Calculated properties

Task: estimate the PBE0 result for triclinic Li2CuW2O8 (space group #2).
Answer: net magnetization 0.08 Bohr magnetons per atom

Task: estimate the PET-OMat-S (machine-learned potential) result for W5Mo (space group Cmmm).
Answer: ΔE_f 0.00 eV per atom

Task: estimate the r2SCAN result for the (0001) facet of rhombohedral Zr3C2 (space group #167) (10.7 Å film).
Answer: workfunction 4.44 eV

Q: What does LAK give for the neutral point defect V_N (site 2 of 2) in tetragonal Ti4CN3 (space group #123) (32-atom cell, from the pure elements) (remark: doubtful: it includes the strain energy of another functional's geometry)?
A: The energy of formation is 2.92 eV.

Task: estimate the PET-OMat-S (machine-learned potential) result for the neutral point defect Sn_i in trigonal GeSi3C3Sn (space group #156) (32-atom cell, from the pure elements).
Answer: energy of formation 4.05 eV

Task: estimate the LDA result for the (11-20) facet of rhombohedral GaVC2 (space group #160) (8.2 Å film).
Answer: conduction band minimum below the vacuum level 4.24 eV

Task: estimate the PBEsol result for the neutral point defect V_C in trigonal Si3CGe2 (space group #156) (24-atom cell).
Answer: mean outward relaxation of the nearest neighbours around the defect -1.291 Å and largest atomic shift in the host crystal 1.291 Å

Task: estimate the LDA result for the (11-20) facet of R8 silicon (16.4 Å film, hydrogen-capped).
Answer: conduction band minimum below the vacuum level 4.20 eV